Computed values

SCAN run on CaMg2Pd4Y (P-6m2, #187) (remark: doubtful: it includes the strain energy of another functional's geometry) finished: energy of formation = -0.80 eV per atom
PBEsol+D3 run on GaO (P63mc, #186) finished: energy of formation = -1.12 eV per atom
DFT (LDA) run on Al3As2GaP2 (Pmm2, #25) finished: energy of formation = -0.49 eV per atom
PET-OMat-S (machine-learned potential) run on Cd3Se4Zn (P3m1, #156) finished: energy of formation = -0.63 eV per atom
DFT-PBEsol run on Pt3Ti (I4/mmm, #139) finished: energy of formation = -0.84 eV per atom
SevenNet-0 (machine-learned potential) run on CuNb11 (Immm, #71) finished: energy of formation = 0.05 eV per atom
DFT-r2SCAN run on C4Si3Ti (P3m1, #156) finished: energy of formation = -0.28 eV per atom
optB88-vdW run on Mo2IrRh (P4/mmm) finished: energy of formation = -0.26 eV per atom
DFT-PBEsol run on CsSbZn (R3m, #160) finished: energy of formation = -0.31 eV per atom
DFT-HSE06 run on In3Ni2Zr (P6/mmm, #191) (remark: doubtful: it includes the strain energy of another functional's geometry) finished: energy of formation = -0.09 eV per atom
r2SCAN-L run on Al3ScZn2 (P6/mmm, #191) finished: energy of formation = -0.13 eV per atom
DFT-PBEsol run on Ca2Zn2SiAl (P-6m2) finished: energy of formation = -0.33 eV per atom
AM05 run on HfZrN2 (I41/amd) finished: energy of formation = -2.07 eV per atom
PET-MAD-S 1.6 (machine-learned potential) run on C3Mo2Si3W4 (P3m1, #156) finished: energy of formation = -0.11 eV per atom
DFT (LDA) run on In3MgO (Pm-3m, #221) finished: energy of formation = -0.31 eV per atom
PBEsol+D3(BJ) run on BaSrZn2 (P4/mmm) (remark: doubtful: it includes the strain energy of another functional's geometry) finished: energy of formation = -0.10 eV per atom